transition-state theory on optB88-vdW//r2SCAN+rVV10 (no better than guessing on published processes) run on bare TiN(100) versus amorphous Al2O3 with 7.2 OH per nm², initial uptake of MoO2Cl2 after the inhibitor ethanethiol (100 Pa; a layer with a one-molecule gap in each cell wherever it stays), precursor at 10 Pa (remark: r2SCAN+rVV10 missed its lab check on sticking probabilities; first steps on ideal surfaces, not a film's selectivity; one patch of a glass that a learned potential made; the slab has a lower form; this approach missed its lab check on selectivity; uptake on TiN(100) is rough) finished: log10 of the uptake rate on TiN(100) over that on Al₂O₃ at 250 °C = 0.1